First-principles data

| formula | system | method | remark | result |
|---|---|---|---|---|
| decomposition of adsorbed Ru(hfac)(CO)2 to adsorbed Ru(CO)2 and adsorbed hexafluoroacetylacetonate on Ru(0001) | hfac: hexafluoroacetylacetonate | optB88-vdW//rev-vdW-DF2 | this method puts whole depositions too far uphill | reaction energy (each species adsorbed separately) 0.16 eV |
| SiHOH_ads → SiOH_ads + H_ads on silicon-terminated tetragonal WSi2(112) | - | r²SCAN+rVV10//rev-vdW-DF2 | not checked against measurements | reaction energy (each species adsorbed separately) -0.22 eV |
| non-crystalline Al2O3 with 7.2 surface OH groups per square nanometer | reaction Mo(CO)6 → Mo(CO)5* + CO at a full inhibitor layer of butylamine (bound by BuNH2 + OH* → C4H10N* + H2O; 3.6 per nm²), 1.11 nm² cell | optB88-vdW//r²SCAN+rVV10 | not checked against measurements; one patch of a glass that a learned potential made; the slab has a lower form | reaction energy (from the separated reactants to the adsorbed products) 0.52 eV |
| hydrogen abstraction from CH3OH* by acac*, yielding CH3O* and Hacac*, on Mo(111) | Hacac: acetylacetone (enol), acac: acetylacetonate | RPBE//rev-vdW-DF2 | not checked against measurements | reaction energy (each species adsorbed separately) 0.14 eV |
| Al(CH3)3Cl* + Rh(CO)2* → Al(CH3)2Cl* + Rh(CH3)(CO)2* on Rh(211) | - | optB88-vdW//rev-vdW-DF2 | this method puts whole depositions too far uphill; a pose with a barely broken bond is lower | reaction energy (each species adsorbed separately) -1.30 eV |
| a-Si2N2O surface with 1.7 NH2 nm⁻², 3.4 OH nm⁻² and 3.4 NH nm⁻² | reaction SiCl4 → SiCl3* + Cl*, 1.18 nm² cell | optB88-vdW//r²SCAN+rVV10 | not checked against measurements; its edge-sharing tetrahedra may be unusually reactive; one patch of a glass that a learned potential made; the slab has a lower form | reaction energy (from the separated reactants to the adsorbed products) -1.39 eV |
| the reaction WCl5* + BH2* → WCl4* + BH2Cl* on W(110) | - | RPBE//rev-vdW-DF2 | this method puts whole depositions too far uphill | reaction energy (each species adsorbed separately) -0.01 eV |
| amorphous WO3, OH coverage 4.1 nm⁻² (native WOx model) | reaction Ru(tmm)(CO)3 → Ru(tmm)(CO)2* + CO (Ru(tmm)(CO)3 = tricarbonyl(trimethylenemethane)ruthenium) at a full inhibitor layer of acetic acid (bound by AcOH + OH* → C2H3O2* + H2O; 3.4 per nm²), 1.46 nm² cell | HSE06-D3(BJ)//r²SCAN+rVV10 | not checked against measurements; one patch of a glass that a learned potential made | reaction energy (from the separated reactants to the adsorbed products) 0.56 eV; reaction energy (from the separated reactants to the separated products) 0.85 eV |
| CH3C(O)O(a) → CH2C(O)O(a) + H(a) on the Co(0001) facet | - | rev-vdW-DF2 | not checked against measurements | reaction energy (each species adsorbed separately) 0.49 eV |
| otherwise clean Si(001)-2×1, with one P atom just under the site | reaction H* + H* → H2(g) (recombinative desorption) at neighbouring atoms of two dimers in one row (Si-H and Si-H), 2.36 nm² cell | RPBE//r²SCAN+rVV10 | not checked against measurements; a bare dimer is flat rather than buckled in some state | reaction energy (to the separated products) 1.62 eV; reaction energy (to the adsorbed products, before desorption) 2.22 eV |
| Ti(CH3)2Cl2* + H* -> Ti(CH3)Cl2* + CH4* step on the Al-terminated Al3Ti(110) slab | - | RPBE//rev-vdW-DF2 | this method puts whole depositions too far uphill | reaction energy (each species adsorbed separately) -0.65 eV |
| HN(CH3)2(a) → CH3NHCH2(a) + H(a) on the Ir(111) facet | - | RPBE//rev-vdW-DF2 | not checked against measurements | reaction energy (each species adsorbed separately) -0.12 eV |